DFT results

LAK on r2SCAN geometries run on InGaZnO₄ (amorphous, quench rate = 3 K/ps), Ga atom (bonded to 4 O; 2.70 Å from the defect) at interstitial H (charge -1; as H on metal; nearest metals In at 1.7 Å, Zn at 2.5 Å, Ga at 2.7 Å, Ga at 2.7 Å and Ga at 3.6 Å) (remark: such values missed their lab check; a learned potential made the glass; usually not the lowest form at this charge; includes a lasting rearrangement of the glass) finished: ⁷¹Ga NMR quadrupolar coupling parameter C_Q = 35.6 MHz